Simulation summary

[PBE0-D3(BJ)/SMD//B3LYP-D4] H3O⁺-assisted cleavage of the Si–N bond of Si(NH2)3-NHSi(OH)3 (a Si3N4 model cluster) by HF in water, associative reaction path, 1 M etchant as a preformed complex, 3 added explicit waters (remark: this method missed its lab check): Gibbs energy of the fifth transition state relative to the separated reactants (H transfer, 25 °C) = -117.6 kJ/mol, Gibbs energy of the fifth intermediate relative to the separated reactants (adduct, 25 °C) = -142.8 kJ/mol, Gibbs energy of the sixth intermediate relative to the separated reactants (adduct, 25 °C) = -127.8 kJ/mol, Gibbs energy of the seventh transition state relative to the separated reactants (Si-N breaks, 25 °C) = -98.8 kJ/mol